First-principles data

Within GFN1-xTB (tight binding), β-tin Si (I41/amd) is found to have a lowest Γ-point phonon frequency excluding acoustic modes (imaginary reported as negative) of 129.9 1/cm.

InAlPSb (P-4m2, tetragonal) was studied in SevenNet-l3i5 (machine-learned potential), where its lowest Γ-point phonon frequency excluding acoustic modes (imaginary reported as negative) equals 50.89 1/cm.

Within RPBE, ordered Mg₀.₄Hg₀.₆Se (Imm2, orthorhombic) is found to have a lowest Γ-point phonon frequency excluding acoustic modes (imaginary reported as negative) of 19.75 1/cm.

Within r2SCAN+D3(BJ), SiCl₃ (C2/m, monoclinic) is found to have a lowest Γ-point phonon frequency excluding acoustic modes (imaginary reported as negative) of 28.86 1/cm.

ZrSiC₂ (P6₃mc, hexagonal) was studied in SevenNet-0 (machine-learned potential), where its lowest Γ-point phonon frequency excluding acoustic modes (imaginary reported as negative) equals 68.07 1/cm.

AgCu₂Al₂ (R3m, rhombohedral) was studied in PET-OMat-S (machine-learned potential), where its lowest Γ-point phonon frequency excluding acoustic modes (imaginary reported as negative) equals 64.30 1/cm.

ordered Sn₀.₂₅Ge₀.₁₂₅Si₀.₆₂₅ (Cmm2, orthorhombic) was studied in GFN1-xTB (tight binding), where its lowest Γ-point phonon frequency excluding acoustic modes (imaginary reported as negative) equals 50.90 1/cm.

Within MACE-MPA-0 (machine-learned potential), TaVS5 (I4mm) is found to have a lowest Γ-point phonon frequency excluding acoustic modes (imaginary reported as negative) of -93.96 1/cm.